Computed values

compound  space group  method  result
Rh2RuIrSe8  P2/m  DFT (r2SCAN)  real part ε_1 of the complex permittivity for 633 nm light 16; imaginary relative permittivity (2nk) at 633 nm 12
Ba2PdCu3Ge4  P-4m2, no. 115  DFT (r2SCAN)  ⟨q_Bader⟩(Ba) 1.25 e; ⟨q_Bader⟩(Pd) -0.59 e; ⟨q_Bader⟩(Cu) -0.19 e; ⟨q_Bader⟩(Ge) -0.33 e
Ti5Au6Al  Immm, no. 71  DFT (r2SCAN)  magnetic moment 0.4 Bohr magnetons per atom
RbBiSeS  R3m, no. 160  r2SCAN+rVV10 shifted to the HSE06 gap  static index of refraction (electronic only) 2.82; clamped-ion dielectric permittivity ε(∞) 7.95; index of refraction n for 589 nm light 3.22; birefringence Δn at long wavelengths 0.275; optical anisotropy Δn (589 nm) 0.462; threshold energy for direct absorption of 1 per micrometer 2.46 eV